Computed values

[HSE06] O vacancy near the (1-100)-oriented 4H-SiC/SiO2 interface, site in the amorphous SiO2 film, 0.3 Å off interface 2, CN = 2 (Si) (remark: one site in one model; a metastable level; this method missed its lab check; includes rebonding): fixed-geometry +1 → 0 level above the valence-band edge of 4H-SiC = 1.31 eV, ionic relaxation energy in charge state 0 after a vertical transition from charge state +1 = 1.19 eV, mass-weighted atomic displacement on charge capture or emission, ΔQ (+1/0) = 2.4 amu^½ Å